DFT results

Within r²SCAN, YGeSbTe4 in I-4m2 is found to have an average volume per atom of 32.5 Å³/atom.
Within GGA-PBEsol, MoN2Nb in Pmm2 (-1.2% isotropic strain within the (001) plane) is found to have a lattice parameter a of 2.799 angstrom, a unit cell dimension b of 2.851 angstrom, a unit-cell parameter c of 5.037 angstrom, a density ρ of 8.959 g cm⁻³, an average distance from each atom to its closest neighbor of 2.167 angstrom and a shortest center-to-vertex distance in the N coordination polyhedron of 2.162 angstrom.